Computed values

Formula & Case & Method & Remark & Result \\
\hline
(101) surface of α-cristobalite SiO2 with 4.9 Q³ silanols per nm² & reaction O-W(NtBu)2(NMe2)* + H2O + H2O → O-W(NtBu)2(OH)* + HNMe2 + H2O (co-reactant's ligand exchange; following O-H* + W(NtBu)2(NMe2)2 → O-W(NtBu)2(NMe2)* + HNMe2; the grafted W is bonded to one O of the surface), in-plane supercell area of 1.63 nm² & rev-vdW-DF2//r²SCAN+rVV10 & not checked against measurements & co-adsorption energy of both molecules before reaction (negative if bound) -0.55 eV; reaction energy (from the separated reactants to the separated products) 0.16 eV; reaction energy (from the separated reactants to the separated products, at the best site found) 0.04 eV; reaction energy (from the separated reactants to the adsorbed products, before desorption) -1.26 eV; desorption energy of both gaseous products 1.41 eV \\
β-Si3N4(0001) terminated with 6.0 OH/nm² and 6.0 NH/nm² & etch step (*N)2(*NH)SiF + HF(g) + NH3(g) → (*N)2SiF2···*NH2 + NH3(g) (HF adding across the Si-N back bond (to *NH), with NH3 as the proton's relay), surface area of 1.50 nm² per cell & r²SCAN+rVV10 & not checked against measurements; a proton is already shared or passed in the adsorbed state; the surface is metastable, as it has a lower form & co-adsorption energy of both molecules before reaction (negative if bound) -1.53 eV \\
Ge(100)-(2×1), with one F on each dimer atom & etch step (*Ge)2(*GeF)GeF + H2O(g) + H2O(g) → (*Ge)2(*GeF)Ge(OH) + HF(g) + H2O(g) (H2O replacing F, with a second H2O as the proton's relay), 1.28 nm² cell & HSE06-D3(BJ)//r²SCAN+rVV10 with a ωB97M-V cluster correction & not checked against measurements & co-adsorption energy of both molecules before reaction (negative if bound) -1.36 eV; reaction energy (from the separated reactants to the separated products) 0.16 eV; reaction energy (from the separated reactants to the adsorbed products, before desorption) -1.12 eV; desorption energy of both gaseous products 1.28 eV \\
Si0.5Ge0.5(100)-(2×1), with one H on each dimer atom & etch step (*Ge)(*Si)(*SiH)Ge(OH) + H2O(g) + H2O(g) → (*Ge)(*Si)Ge(OH)2 + *SiH2 + H2O(g) (H2O breaking the Ge-Si dimer bond, with a second H2O as the proton's relay), at the Ge that starts bonded to O at 1.81, Si at 2.40, Si at 2.48 and Ge at 2.45 Å, whose 2.48 Å bond breaks, 1.22 nm² cell & HSE06-D3(BJ)//r²SCAN+rVV10 with a ωB97M-V cluster correction & not checked against measurements; one random arrangement of the alloy & co-adsorption energy of both molecules before reaction (negative if bound) -0.92 eV; reaction energy (from the separated reactants to the separated products) -0.42 eV; reaction energy (from the separated reactants to the adsorbed products, before desorption) -0.77 eV; desorption energy of the gaseous product 0.35 eV \\